Cd4CaSrSb4 (P-3m1) was studied in PBEsol (remark: doubtful: the cell and its end members may not have kept one structure), where its energy of mixing from SrCd2Sb2 and CaCd2Sb2 in the P-3m1 structure equals 0.976 meV/atom.